Simulation summary

| compound | symmetry | method | softest optical mode frequency at q = 0 (negative if unstable) [cm^-1] |
|---|---|---|---|
| ordered TiSn0.5Ge0.5O4 | Cmm2, No. 35 | MACE-MPA-0 (machine-learned potential) | 65.50 |